First-principles data

Within r2SCAN, an O atom (bonded to 3 In at 2.03 to 2.15 Å) in a-InGaZnO4 (low density, 4.75 g/cc) (defect-free, quenched sample 6) (remark: such values missed their lab check; a learned potential made the glass) is found to have an oxygen-17 quadrupolar coupling C_Q of 5.92 MHz and an asymmetry parameter η of the electric field gradient tensor of 0.27.

Within r2SCAN, an O atom (bonded to 2 In, 1 Ga and 1 Zn; 3.34 Å from the defect) at an O vacancy (charge +2; the missing O was bonded to 1 In, 1 Ga and 1 Zn; nearest metals Ga at 2.3 Å, Zn at 2.4 Å, In at 2.5 Å, Ga at 2.7 Å and Zn at 3.2 Å) in a-In–Ga–Zn–O with cation ratio In:Ga:Zn = 1:3:6 (remark: such values missed their lab check; a learned potential made the glass) is found to have an oxygen-17 quadrupolar coupling C_Q of 4.73 MHz and an asymmetry parameter η of the electric field gradient tensor of 0.22.

Within r2SCAN, an O atom (bonded to 3 In and 1 Ga; 2.77 Å from the defect) at an O vacancy (charge 0; the missing O was bonded to 4 In; nearest metals In at 1.7 Å, In at 2.3 Å, In at 2.6 Å, In at 2.7 Å and Ga at 3.4 Å) in a-In–Ga–Zn–O with cation ratio In:Ga:Zn = 10:1:1 (remark: such values missed their lab check; a learned potential made the glass; it may ionize in a larger cell) is found to have an oxygen-17 quadrupolar coupling C_Q of 2.31 MHz and an asymmetry parameter η of the electric field gradient tensor of 0.55.

An O atom (bonded to 1 In and 2 Ga; to 1 In and 3 Ga without the defect; 2.58 Å from the defect) at an O vacancy holding two H (charge +2; as one H on metal and a hydroxyl; the missing O was bonded to 1 In and 2 Ga; nearest metals Ga at 1.8 Å, Ga at 1.9 Å, In at 2.4 Å, Ga at 3.4 Å and In at 3.8 Å) in a-InGaO (In:Ga = 1:1) was studied in HSE06 on r2SCAN geometries (remark: such values missed their lab check; a learned potential made the glass), where its oxygen-17 quadrupolar coupling C_Q equals 4.03 MHz.